With r2SCAN+rVV10, we obtain for the etch step (*O)2SiF2 + Cl2(g) → (*O)SiClF2 + *OCl (Cl2 breaking the Si-O back bond) on amorphous SiO2 with 4.1 F per nm² (at a site where one Si atom starts bonded to F at 1.56, F at 1.58, O at 1.60, O at 1.61 Å, 1.45 nm² cell) (remark: not checked against measurements; one patch of a glass that a learned potential made; one site of one small amorphous model; the surface is metastable, as it has a lower form) a ΔE_ads before reaction (negative if bound) of -0.37 eV, a ΔE_rxn (separated reactants → product) of 1.38 eV and a ΔE (separated reactants → product, best site) of 1.21 eV. With HSE06-D3(BJ)//r2SCAN+rVV10 with a ωB97M-V cluster correction, we obtain for the etch step (*Si)2(*SiCl)SiCl + H2O(g) → (*Si)2SiCl(OH) + *SiHCl (H2O breaking the Si-Si dimer bond) on Cl-Si(100) surface (2×1, 1 Cl on each dimer atom) (1.18 nm² cell) (remark: not checked against measurements) a ΔE_ads prior to reaction (< 0 when bound) of -0.33 eV.